Simulation summary

| compound | symmetry | case | theory | remark | E_surf [J m-2] |
|---|---|---|---|---|---|
| Ga2AlB2As5 | Cm | (010) surface, 5.6 Å film | DFT-LDA | doubtful: it includes the strain energy of another functional's geometry | 0.96 |
| orthorhombic ordered Ta0.5Nb0.5W3 | Imm2 | (010) face, 11.2 Å film | hybrid DFT (HSE06) | doubtful: it includes the strain energy of another functional's geometry | 3.51 |
| monoclinic Al2Au5Zn2 | C2/m | (010) face, 4.4 Å film | hybrid DFT (HSE06) | doubtful: it includes the strain energy of another functional's geometry | 0.77 |
| Cd3Zn2SeTe4 | I-4m2 | (100) surface, 6.6 Å film | hybrid DFT (HSE06) | - | 0.26 |